- IF₇ [Aea2]: r2SCAN+rVV10 E_hull 0.0 meV/atom, E_coh per atom 2.43 eV/atom, crystal density 3.92 g/cc, formation energy with SOC -1.460 eV/atom; vs measured: density 3.62 g/cm³ (I, orthorhombic, 128 K)
- PuPd [Pnma]: r²SCAN ωp 3.07 eV, root-mean-square Fermi velocity 2.73 ×10⁵ m/s, ρ0 × λ 17.8 ×10⁻¹⁶ Ω m², degree of spin polarization of the current -50 %